Simulation summary

Calculations on Al0.5625Ga0.4375N/Al0.3125Ga0.6875N on GaN(0001) with HSE06+SOC (remark: this method failed a lab check: barrier for holes) yield a VBO (Al0.5625Ga0.4375N relative to Al0.3125Ga0.6875N) of -0.0909 eV. Calculations on the Sr0.5Ca0.5ZrO3–La0.5Y0.5ScO3 heterointerface on KNbO3(001) with a dielectric-dependent hybrid+SOC yield a VBO (Sr0.5Ca0.5ZrO3 relative to La0.5Y0.5ScO3) of -0.575 eV, a theoretical E_g(Sr0.5Ca0.5ZrO3) of 5.98 eV and a theoretical E_g(La0.5Y0.5ScO3) of 6.31 eV. With a dielectric-dependent hybrid+SOC, we obtain for the β-Al0.75Ga1.25O3–β-Al0.5Ga1.5O3 heterointerface on β-Ga2O3(010) (remark: this method failed a lab check: barrier for holes) a VBO (β-Al0.75Ga1.25O3 relative to β-Al0.5Ga1.5O3) of -0.0618 eV. With a dielectric-dependent hybrid+SOC, we obtain for the PbZrO3–PbHfO3 heterointerface on Ca0.5Pb0.5HfO3(001) a VBO (PbZrO3 relative to PbHfO3) of 0.000539 eV, a theoretical E_g(PbZrO3) of 3.40 eV and a theoretical E_g(PbHfO3) of 3.47 eV. Calculations on the Ba0.5Ca0.5ZrO3–La0.5Bi0.5In0.5Y0.5O3 heterointerface on La0.5Bi0.5In0.5Y0.5O3(001) with a dielectric-dependent hybrid+SOC yield a VBO (Ba0.5Ca0.5ZrO3 relative to La0.5Bi0.5In0.5Y0.5O3) of -1.04 eV, a theoretical E_g(Ba0.5Ca0.5ZrO3) of 5.54 eV and a theoretical E_g(La0.5Bi0.5In0.5Y0.5O3) of 4.21 eV. Calculations on the Cd0.25Mg0.75S0.9375Se0.0625–GaAs heterointerface on Ge(110) with HSE06+SOC yield a VBO (Cd0.25Mg0.75S0.9375Se0.0625 relative to GaAs) of -2.12 eV, a theoretical E_g(Cd0.25Mg0.75S0.9375Se0.0625) of 3.61 eV and a theoretical E_g(GaAs) of 1.31 eV. With a dielectric-dependent hybrid+SOC, we obtain for the Sr0.5Pb0.5Ti0.5Ge0.5O3–YGa0.5Sc0.5O3 heterointerface on SrTiO3(001) a VBO (Sr0.5Pb0.5Ti0.5Ge0.5O3 relative to YGa0.5Sc0.5O3) of 1.02 eV, a theoretical E_g(Sr0.5Pb0.5Ti0.5Ge0.5O3) of 3.56 eV and a theoretical E_g(YGa0.5Sc0.5O3) of 6.94 eV. Calculations on the SrSn0.75Ti0.25O3–Ca0.5Pb0.5Zr0.5Hf0.5O3 heterointerface on SrSn0.75Ti0.25O3(001) with a dielectric-dependent hybrid+SOC yield a VBO (SrSn0.75Ti0.25O3 relative to Ca0.5Pb0.5Zr0.5Hf0.5O3) of -1.45 eV, a theoretical E_g(SrSn0.75Ti0.25O3) of 5.16 eV and a theoretical E_g(Ca0.5Pb0.5Zr0.5Hf0.5O3) of 4.46 eV.